DFT results

Zr substituting for La in LaFe (No. 166) (site fraction 1/14) was studied in PBEsol+DMFT, where its largest lasting moment of a d shell in the paramagnet equals 0.926 μB and its largest instantaneous moment of a d shell equals 1.984 μB.

Within PET-OMAD-S (machine-learned potential), ordered MgGe0.5Si0.5N2 (No. 31) is found to have a shear modulus (Hill average) of 83.64 GPa, a Young's modulus (Hill average) of 214.0 GPa, a Poisson's ratio (Hill average) of 0.280, a longitudinal speed of sound in a polycrystal of 8.472 km/s, a transverse speed of sound in a polycrystal of 4.686 km/s and an elastic Debye temperature of 694.9 K.

The (110) surface of Ti2TaMn3 (P4/mmm) (8.4 Å film) was studied in r2SCAN (remark: doubtful), where its surface energy equals 2.05 J/m2.

Within PET-OMAD-S (machine-learned potential), Ga4AlSb5 (I-4) is found to have a formation energy of -0.12 eV/atom.

An ultrathin sheet of InBi2Te4 (No. 166) (1 layer thick) was studied in vdW-DF-cx, where its density of states within about 0.2 eV of the Fermi level equals 0.515 states/eV per atom.

Within mTASK, a (11-20)-oriented surface of LuBiO2 (No. 166) (thickness t = 5.1 Å) is found to have a calculated band gap of 0.00 eV.

A neutral Se-on-Sn antisite (next to 6 Se) in Hf2Sn2S3Se5 (P3m1) (36-atom cell, from the pure elements) was studied in PET-OMat-S+D3(BJ) (machine-learned potential), where its formation energy equals 1.50 eV.

Within SevenNet-l3i5 (machine-learned potential), Al substituting for Ga in TiPt2Ga (No. 59) (site fraction 1/8) is found to have a substitution energy of -0.66 eV.